First-principles data

Calculations on an isolated pair of neutral Ru and Ir atoms (lowest electronic state found) with scalar-relativistic r²SCAN yield an E(next) − E(lowest) for the electron configurations found at R = 1.8 Å of 0.08 eV and an E(next) − E(lowest) for the electron configurations found at R = 2 Å of 0.30 eV. With scalar-relativistic r²SCAN, we obtain for a free pair of neutral boron and niobium atoms (lowest-energy electronic solution found) an E(next) − E(lowest) for the electron configurations found at R = 0.15 Å of 0.56 eV, an E(next) − E(lowest) for the electron configurations found at R = 0.3 Å of 0.05 eV, an E(next) − E(lowest) for the electron configurations found at R = 0.35 Å of 0.86 eV, an E(next) − E(lowest) for the electron configurations found at R = 0.4 Å of 0.87 eV, an E(next) − E(lowest) for the electron configurations found at R = 0.45 Å of 0.83 eV and an E(next) − E(lowest) for the electron configurations found at R = 0.5 Å of 0.79 eV.